Calculations on the (100) surface of ScZn2Ga2 (I4/mmm) (5.9 Å film) with LDA (remark: doubtful) yield a density of states within about 0.2 eV of the Fermi level of 0.916 states/eV per atom. With r2SCAN, we obtain for SrNiAl$_{2}$ (R3m) a density of states within about 0.2 eV of the Fermi level of 0.602 states/eV per atom and a mean Fermi velocity of 4.357 10⁵ m/s.